DFT results

compound  space group  theory  remark  E<sub>form</sub> [eV atom⁻¹]
monoclinic Pt1 S2 Se1 Sn1  C2/m, no. 12  r2SCAN+rVV10  -  -0.45
tetragonal Ge1 Hf1 Ru2  P4/mmm, no. 123  PET-OMAD-S (machine-learned potential)  -  -0.62
tetragonal Au1 Nb1 Zr2  P4/mmm, no. 123  r2SCAN+SOC  -  -0.32
orthorhombic C1 Nb2 O3 Zr2  Cmmm, no. 65  DFT-HSE06  doubtful: it includes the strain energy of another functional's geometry  -1.68